fluorinated silica glass (SiOF) at 7 at.% F (simulated as Si₃₆F₈O₆₈), reaction Si-O + HBr → Si-Br + H-O of one molecule with one Si-O bond, one site picked for a low-lying product, d(Si–O) = 1.63 Å, ∠Si–O–Si = 128°, attacked Si bound to 4 O, leaving O to 2 Si
functional: rev-vdW-DF2 on r2SCAN+rVV10 geometries
remark: the same calculation in r2SCAN+rVV10 missed its lab check on reaction energies; the glass is a bond-switching model
reaction energy ΔE referenced to the isolated molecule and the bare glass, negative if favorable: -0.27 eV

interstitial O near the interfaces of the HfO₂/SiO₂ stack on Si(110), 2.3 Å into the amorphous HfO2 from interface 3, the second interface of SiO2 with HfO2, bonded to 3 Hf + 1 O at charge 0, bonded to 2 Hf at charge -2
functional: TASK
remark: one site in one model; shallow levels aren't counted
stable charge state throughout the Si band gap: -2 e